CdH2F4 [Fddd] was studied in TPSSh, where its 50th-percentile optical transition energy equals 15.94 eV.
Within r2SCAN+D3(BJ), V2Pt3Se5Te5 [Cm] is found to have an E_form of -0.50 eV per atom.
The (001) surface of YPd2Ga [Pnma] (film 8.3 angstroms in thickness) was studied in r2SCAN+SOC, where its average DOS within approximately ±0.2 eV of the Fermi level equals 0.492 states/eV per atom.
Within hybrid DFT (HSE06), the (010) surface of TlI3 [Pnma] (9.3 Å film) is found to have a valence band maximum below the vacuum level of 6.59 eV.
The (001) surface of GdS2 [P21/c] (15.5 Å film) was studied in hybrid DFT (HSE06), where its net magnetic moment μ equals 2.33 Bohr magnetons per atom.
Within SCAN+rVV10, Cd4FeOTe3Se [P1] (remark: doubtful: it includes the strain energy of another functional's geometry) is found to have an energy of mixing ΔE_mix (reference states: Cd4FeOSe4 and Cd4FeOTe4, both in space group I-4) of 5.847 meV per atom.
Substitutional Cu on the Al site (Cu_{Al}) in AlAs (1 out of 16) was studied in DFT (PBEsol) (remark: doubtful: the moment doesn't fit the electron count, so bands are partly filled on this k-mesh), where its total spin moment m_s of the cell equals 0.884 μB and its largest local magnetic moment (spin contribution) equals 0.158 μB.
As substituting for O (3-fold site) in YSeO3F [P21/m] (8.33% As) was studied in RS-DDH, where its calculated E_gap (HOMO-LUMO) equals 3.239 eV, its total spin moment m_s of the cell equals 1 μB and its largest local magnetic moment (spin contribution) equals 0.407 μB.
Experiment gives NbSe2 (P63/mmc) a band gap of 0 eV (a metal, no gap). Within r2SCAN+D3(BJ), NbSe2 [Cm] is found to have a calculated band gap of 0.00 eV.
Within mBEEF, Sc2HfB6 [P6/mmm] is found to have an average DOS within approximately ±0.4 eV of the Fermi level of 0.232 states/eV per atom.
BaCa2Sn [Cmcm] was studied in r2SCAN-L, where its average DOS within approximately ±0.2 eV of the Fermi level equals 0.410 states/eV per atom.
HCdOF [Pmn21] was studied in DFT (PBEsol), where its E_form equals -1.54 eV per atom.
Within DFT (r2SCAN), the (11-20) surface of YScAl2N4 [R3m] (film 7.8 angstroms in thickness) is found to have a surface energy σ of 2.21 J/m^2.
Within DFT (LDA), YUBi2 [P4/mmm] is found to have an average DOS within approximately ±0.4 eV of the Fermi level of 2.018 states/eV per atom, a spin polarisation in the vicinity of the Fermi level of 82.74 % and a largest local magnetic moment (spin contribution) of 2.272 μB.
Within MACE-MPA-0 (machine-learned potential), a neutral Sr-site vacancy (V_{Sr}) (site 2 of 2) in Sr3TiAl2O9 [P-3m1] (45-atom supercell, elemental reference states) is found to have a formation energy E_f of 8.41 eV.
The (110) surface of KBaHgSb [F-43m] (film 8.7 angstroms in thickness) was studied in N12-SX, where its calculated band gap equals 0.75 eV.
Within DFT (PBEsol), Nb4Mn5Al [P4/mmm] is found to have a cell volume per atom of 13.6 Å³/atom.
Within MACE-MPA-0 (machine-learned potential), Cd2TiO4 [P4_322] is found to have an E_form of -2.05 eV per atom.
Within DFT (PBEsol), NbWO4 [I4_1md] is found to have an average DOS within approximately ±0.4 eV of the Fermi level of 0.329 states/eV per atom.
Substitutional In on the Mg site (In_{Mg}) (site 3 of 3) in Mg2ZrPt3 [P-3m1] (1 out of 12) was studied in HSEsol, where its average DOS within approximately ±0.4 eV of the Fermi level equals 0.387 states/eV per atom.
Hf4AuGaN2 [P-6m2] was studied in DFT (PBEsol) (remark: without LO-TO splitting), where its highest phonon wavenumber at q = 0 (without LO–TO splitting) equals 537 cm-1.
Within DFT (PBEsol), the (10-10) surface of MgVN2 [R-3m] (film 5.8 angstroms in thickness) is found to have an average DOS within approximately ±0.2 eV of the Fermi level of 0.243 states/eV per atom, a spin polarisation in the vicinity of the Fermi level of 15.20 % and a largest local magnetic moment (spin contribution) of 0.787 μB.
Within DFT (PBEsol), neutral antisite Si on the Sn sublattice (Si_{Sn}) (next to 1 C) in Sn2Si4C3Ge3 [P1] (24-atom supercell, elemental reference states) is found to have a formation energy E_f of -0.72 eV.
Within DFT (r2SCAN), the (100) surface of NaH3ZnO3 [P4_2bc] (film 10.7 angstroms in thickness) is found to have a surface energy σ of 0.55 J/m^2.
Within DFT (r2SCAN), substitutional Ta on the Mg site (Ta_{Mg}) in α-Mg2C3 (1 out of 16) is found to have a total spin moment m_s of the cell of 0.926 μB and a largest local magnetic moment (spin contribution) of 0.232 μB.
The (110) surface of NbCo2Al3 [P4/mmm] (4.0 Å film) was studied in DFT (PBEsol), where its WF equals 4.56 eV.
Substitutional Co on the Mo site (Co_{Mo}) in Mo2C [P-31m] (1 out of 18) was studied in DFT (r2SCAN), where its average DOS within approximately ±0.4 eV of the Fermi level equals 0.624 states/eV per atom.
A two-dimensional structure of In2Po5 [C2/m] (2-layer) was studied in DFT (LDA), where its cleavage energy equals 0.29 J/m^2.
Within DFT (PBEsol), CuGaW2O8 [C2/c] is found to have a calculated widest DOS gap near the Fermi level E_F of 0.795 eV and a calculated E_gap (HOMO-LUMO) of 0.795 eV.
A neutral La-site vacancy (V_{La}) in La3RhAl3Ge2 [P31m] (calculated in a cell of 27 atoms) was studied in DFT (r2SCAN), where its mean outward relaxation of the nearest neighbours around the defect equals -0.044 Å and its largest displacement of a host atom equals 0.112 Å.
Within DFT (PBEsol), Rh8Ni [I4/mmm] is found to have a bulk elastic modulus of 287 GPa.
Within DFT (LDA), the (110) surface of ordered Mg0.25Zn0.75O [Cmcm] (film 11.0 angstroms in thickness) is found to have an E_vac − E_CBM of 4.25 eV.